Computed values

HSE06 hybrid DFT run on monoclinic HfO2 (P21/c), F on O's site next to a vacancy of O, on the O site with 3 Hf neighbours at a mean 2.08 Å and the O site with 3 Hf neighbours at a mean 2.08 Å, net spin 1 μB at charge +2 and 0 μB at charge +1, in a metastable form at charge +1 (remark: the pair isn't bound at some charges; such values missed their lab check) finished: reorganisation energy λ for q = +2, starting at the q = +1 equilibrium geometry = 1.10 eV, S (q = +2, from the q = +1 geometry) = 37, effective vibrational energy ħΩ of the charge +2 state along the +2/+1 configuration coordinate = 25 meV, reorganisation energy λ for q = +1, starting at the q = +2 equilibrium geometry = 1.02 eV, S (q = +1, from the q = +2 geometry) = 35, effective vibrational energy ħΩ of the charge +1 state along the +2/+1 configuration coordinate = 23 meV